Simulation summary

cubic Th6Pd16In7 in Fm-3m, C at an interstitial site (C_i) by DFT-r2SCAN -> binding energy for single-C insertion 0.91 eV, V(host + one C atom) − V(host) -5.9 Å³, ΔM_tot of the cell on adding one C atom 0.00 Bohr magnetons
tetragonal CaNi4Ge2 in I4/mcm, C at an interstitial site (C_i) by DFT-r2SCAN -> binding energy for single-C insertion -1.63 eV, V(host + one C atom) − V(host) 11.6 Å³, ΔM_tot of the cell on adding one C atom 0.00 Bohr magnetons